First-principles data

Compound, Symmetry, System, Method, Remark, Formation energy E_f [eV]
rhombohedral intermetallic HfZr, "R-3m, No. 166", "neutral Hf vacancy, 32-site supercell, μ_Zr at the Zr-rich limit", GGA-PBE, doubtful: it includes the strain energy of another functional's geometry, 1.92
monoclinic In2Ga3AlN6 (indium gallium aluminum nitride), "Cm, No. 8", "neutral N interstitial, 24-atom simulation cell, with respect to the elemental phases", GGA-PBEsol, -, 3.65
orthorhombic NaCdSb (sodium cadmium antimonide), "Pnma, No. 62", "neutral Na vacancy, 24-atom simulation cell, with respect to the elemental phases", GGA-PBEsol, -, 1.35
orthorhombic As2Ga2In3P3, "Imm2, No. 44", "neutral In vacancy (site 2 of 3), 30-atom simulation cell, with respect to the elemental phases", r²SCAN, -, 4.16
rock-salt BrCs, -, "neutral O interstitial, 32-site supercell, μ_Br at the Br-rich limit", r2SCAN+D4, doubtful: it includes the strain energy of another functional's geometry, 1.17
WMo2S6 (tungsten molybdenum sulfide), -, "neutral W vacancy in a sheet, 36-atom simulation cell, with respect to the elemental phases", GGA-PBEsol, -, 7.49
trigonal Pb2SSe, "P3m1, No. 156", "neutral Se antisite on the S site, 36-atom simulation cell, with respect to the elemental phases", PET-OMAD-S (machine-learned potential), -, -0.02
trigonal BaO6SbTa, "P312, No. 149", "neutral O vacancy, 27-atom simulation cell, with respect to the elemental phases", GGA-PBEsol, -, 3.48
YB6, Pm-3m, "neutral Y vacancy, 28-atom cell, Y-rich", GGA-PBEsol, -, 3.29
tetragonal Ge2N4Si, "I-42d, No. 122", "neutral N vacancy, 28-atom simulation cell, with respect to the elemental phases", SevenNet-l3i5 (machine-learned potential), -, 2.52
hexagonal WMoTe4 (tungsten molybdenum telluride), "P-6m2, No. 187", "neutral Te vacancy (next to 3 Mo), 24-atom simulation cell, with respect to the elemental phases", LDA, doubtful: it includes the strain energy of another functional's geometry, 3.23
trigonal Pt2SSe3, "P3m1, No. 156", "neutral Se vacancy (site 1 of 3), 24-atom simulation cell, with respect to the elemental phases", PBE+D3(BJ), -, 2.09
tetragonal Ag3I2Na3O2, "P-4m2, No. 115", "neutral Ag vacancy (10-fold site), 30-atom simulation cell, with respect to the elemental phases", GGA-PBEsol, -, 0.71
TaS2 (tantalum sulfide), -, "neutral S antisite on the Ta site in a sheet, 36-site supercell, μ_S at the S-rich limit", PET-OMat-S (machine-learned potential), -, 1.43
trigonal CdHgSSe, "P3m1, No. 156", "neutral Se antisite on the Hg site, 36-atom simulation cell, with respect to the elemental phases", GGA-PBE, -, 1.61
trigonal HfTe2 (hafnium telluride), "P-3m1, No. 164", "neutral Te interstitial, 27-site supercell, μ_Hf at the Hf-rich limit", PET-OMat-S (machine-learned potential), doubtful: it includes the strain energy of another functional's geometry, 4.70
monoclinic GeSi7Ti8, "C2/m, No. 12", "neutral Si vacancy (site 4 of 5), 32-atom simulation cell, with respect to the elemental phases", SevenNet-l3i5 (machine-learned potential), doubtful: it relaxed to a cell whose proportions differ from the given one's by over 8%, 1.12
D022 Ni3V, -, "neutral Ni antisite on the vanadium site, 36-site supercell, μ_Ni at the Ni-rich limit", PET-OMat-S (machine-learned potential), -, 0.02
trigonal S3Sn2Te, "P3m1, No. 156", "neutral Te antisite on the Sn site (next to 3 S and 3 Te), 24-atom simulation cell, with respect to the elemental phases", r2SCAN+D3(BJ), -, 1.16
tetragonal SnSi5 (tin silicide), "I-4m2, No. 119", "neutral F interstitial, 30-site supercell, μ_Si at the Si-rich limit", RPBE, doubtful: it includes the strain energy of another functional's geometry, -1.18
orthorhombic GeO4Si, "Pmmm, No. 47", "neutral Ge antisite on the Si site (site 1 of 2), 36-atom simulation cell, with respect to the elemental phases", PET-OMat-S (machine-learned potential), -, 2.84
rhombohedral intermetallic AlIr, "R-3m, No. 166", "neutral H interstitial, 32-site supercell, μ_Al at the Al-rich limit", BLYP, doubtful: it includes the strain energy of another functional's geometry, 1.14
GeSi9C2, P1, "neutral C vacancy (site 1 of 2), 24-atom cell, from the pure elements", r²SCAN, -, 0.72
CsTlClI, P4mm, "neutral I vacancy, 32-atom cell, from the pure elements", r²SCAN, doubtful: it includes the strain energy of another functional's geometry, 3.08
monoclinic Hf5ZrN6 (hafnium zirconium nitride), "P2/m, No. 10", "neutral Hf vacancy (site 1 of 3), 24-atom simulation cell, with respect to the elemental phases", MACE-MPA-0 (machine-learned potential), -, 2.37
zinc-blende SeZn, -, "neutral Li interstitial, 32-site supercell, μ_Se at the Se-rich limit", MACE-MPA-0 (machine-learned potential), -, -0.46
monoclinic Al4As3Sb, "Cm, No. 8", "neutral Al vacancy (site 4 of 4), 32-atom supercell, +1.2% in-plane biaxial strain, (10-10)-oriented in the ordered crystal's frame, pure-element reservoirs", GGA-PBEsol, doubtful, 3.11
monoclinic intermetallic TiNbAl6, "C2/m, No. 12", "neutral Al vacancy (next to 8 Al, 1 Nb and 3 Ti), 24-atom simulation cell, with respect to the elemental phases", GGA-PBE, doubtful: it includes the strain energy of another functional's geometry, 2.66
trigonal In2GaSb3 (indium gallium antimonide), "P3m1, No. 156", "neutral In vacancy (site 1 of 2), 24-atom simulation cell, with respect to the elemental phases", GGA-PBEsol, -, 2.06
Y2TaNbO8, C2, "neutral O vacancy (site 1 of 4), 24-atom cell, from the pure elements", r²SCAN, doubtful: it includes the strain energy of another functional's geometry, 6.30
orthorhombic Mg2Ga3AlO8 (magnesium gallium aluminum oxide), "Imm2, No. 44", "neutral Ga vacancy (6-fold site), 28-atom simulation cell, with respect to the elemental phases", PET-OMat-S (machine-learned potential), -, 8.45
rhombohedral GeSi, "R3m, No. 160", "neutral Ge vacancy (next to 4 Si), 32-site supercell, μ_Ge at the Ge-rich limit", r²SCAN, doubtful: it includes the strain energy of another functional's geometry, 3.64